Compound, Symmetry, Case, Functional, DOS near E_F (about ±0.2 eV) [states/eV per atom]
Nb8In, I4/mmm, "(100) surface, 14.7 Å film", HSE06, 0.878
La2PdGa10, -, "(101) film, about 13 Å thick (on the ordered crystal's own axes), with Al for the outermost Ga", HSE06, 0.249